DFT results

Formula & Space group & Method & Calculated band-gap energy [eV] \\
\hline
C4H10Cl2N10Zn & C2/c, No. 15 & HSE & 5.73 \\
LiRhS4 & P21/c, No. 14 & HSE & 0.52 \\
CaIrVO6 & C2/c & HSE & 1.94 \\
La2ZnCoO6 & R-3 & HSE & 2.57 \\